DFT results

Crystal  Space group  Functional  Mean atomic spin moment of manganese including its induced spin density [μ_B]
Hg3MnO2F6  P-3m1, No. 164  r2SCAN+U+rVV10  3